DFT results

| Crystal | Space group | Theory | Result |
|---|---|---|---|
| PbCu3V2O8Cl2 | Ibam | r²SCAN+U | mean Bader charge on lead atoms 1.46 e; mean Bader charge on copper atoms 1.27 e; mean Bader charge on vanadium atoms 2.29 e; mean Bader charge on oxygen atoms -1.06 e; mean Bader charge on chlorine atoms -0.71 e |
| LaY3Co2 | C2/m | DFT-r2SCAN | mean Bader charge on lanthanum atoms 0.70 e; mean Bader charge on yttrium atoms 0.79 e; mean Bader charge on cobalt atoms -1.53 e |
| Fr2RuBr6 | Fm-3m | r²SCAN+rVV10 | mean Bader charge on francium atoms 0.86 e; mean Bader charge on ruthenium atoms 1.12 e; mean Bader charge on bromine atoms -0.47 e |
| Y3AgSnSe7 | P63 | DFT-r2SCAN | mean Bader charge on silver atoms 0.19 e; mean Bader charge on yttrium atoms 1.99 e; mean Bader charge on tin atoms 1.29 e; mean Bader charge on selenium atoms -1.06 e |
| RbGa(HPO3)2 | P63mc | DFT-r2SCAN | mean Bader charge on rubidium atoms 0.90 e; mean Bader charge on gallium atoms 2.15 e; mean Bader charge on hydrogen atoms -0.59 e; mean Bader charge on phosphorus atoms 3.68 e; mean Bader charge on oxygen atoms -1.54 e |
| Y3P2S | P-3m1 | DFT-r2SCAN | mean Bader charge on yttrium atoms 1.83 e; mean Bader charge on phosphorus atoms -1.96 e; mean Bader charge on sulfur atoms -1.56 e |
| Ca3AuO | Pm-3m | DFT-r2SCAN | mean Bader charge on calcium atoms 1.36 e; mean Bader charge on gold atoms -2.51 e; mean Bader charge on oxygen atoms -1.56 e |
| HfZrInC | P-3m1 | DFT-r2SCAN | mean Bader charge on hafnium atoms 1.62 e; mean Bader charge on zirconium atoms 1.59 e; mean Bader charge on indium atoms -0.94 e; mean Bader charge on carbon atoms -2.28 e |